DFT results

| crystal | case | theory | remark | result |
|---|---|---|---|---|
| the aqueous cleavage of the Ge-O bond of GeCl2(OH)-OGeH3 (a cluster model of GeO2) by OH⁻ | 3 further explicit waters, etchant at 1 mol/L, associative path | ωB97M-V/SMD//B3LYP-D4 | this method missed its lab check | electronic energy of the third intermediate (an adduct) with respect to the isolated reactants -119.7 kJ mol⁻¹; TS4 electronic energy relative to infinitely separated reactants (Ge-O bond scission) -109.5 kJ mol⁻¹; electronic energy of the post-reaction complex with respect to the separated reactants -140.1 kJ mol⁻¹ |
| the aqueous cleavage of the Si-N bond of Si(OSiH3)(NH2)2-NHSiH3 (a cluster model of silicon oxynitride) by HF2⁻ | 3 further explicit waters, etchant at 1 mol/L, associative path | ωB97M-V/SMD//B3LYP-D4 | this method missed its lab check | electronic energy of the third intermediate (an adduct) with respect to the isolated reactants -77.7 kJ mol⁻¹; TS4 electronic energy relative to infinitely separated reactants (Si-N bond scission) -53.5 kJ mol⁻¹; electronic energy of the post-reaction complex with respect to the separated reactants -133.0 kJ mol⁻¹ |
| aqueous reaction of water with the SiGe model cluster Si(GeH₃)₂(OH)-GeH₃ that breaks the Si–Ge bond | associative reaction in pure water with 3 more waters included explicitly | ωB97M-V/SMD//B3LYP-D4 | this method missed its lab check | electronic energy of the third intermediate relative to the separated reactants (with the bond broken and a new group on the center) 23.0 kJ/mol; electronic energy of the fourth transition state (hydrogen transfer) relative to the isolated reactants 28.2 kJ mol⁻¹; electronic energy of the post-reaction complex with respect to the separated reactants -97.4 kJ mol⁻¹ |
| reaction SiF₃-OSi(OH)₃ + HF + HCl (aq, Si-O cleavage, SiO₂ cluster model) | reactants plus 3 explicit H2O, preformed etchant complex conc. 1 M, associative mechanism | ωB97M-V/SMD//B3LYP-D4 | this method missed its lab check | electronic energy of the third intermediate (an adduct) with respect to the isolated reactants -76.9 kJ mol⁻¹; TS4 electronic energy relative to infinitely separated reactants (Si-O bond scission) -61.3 kJ mol⁻¹; electronic energy of the post-reaction complex with respect to the separated reactants -62.6 kJ mol⁻¹ |